r2SCAN gives NiInCu$_2$ (I$\bar{4}$m2, #119) (in the NiAgCu$_2$ lattice) an electronic density of states near the Fermi level (within about 0.2 eV) of 0.409 states/eV per atom, a mean carrier speed at the Fermi energy of 7.340 10⁵ m/s, a largest local magnetic moment (spin contribution) of 0.000 μB, an intraband plasma frequency ω$_p$ (isotropic average) of 7.176 eV, a bare in-plane plasma frequency ω$_p$,ab of 6.630 eV and a ħω_p,c of 8.160 eV.
r2SCAN predicts that rutile vanadium dioxide (under biaxial strain of +0.75% in the (110) plane) has an electronic density of states near the Fermi level (within about 0.2 eV) of 0.468 states/eV per atom, a spin polarization ratio near the Fermi energy of 100 %, a largest local magnetic moment (spin contribution) of 0.981 μB, a strain-induced change in total energy of 2.108 meV per atom and a half-trace of the in-plane stress tensor (compression negative) of 4.471 GPa.